Calculated properties

InF3(01-12) slab, vacancy left by removing a top In atom (originally bonded to 6 F) and 3 F, 1.17 nm² cell by ωB97M-V//r2SCAN+rVV10 (remark: not checked against measurements) → change in energy once the other metal atoms can change sites -0.25 eV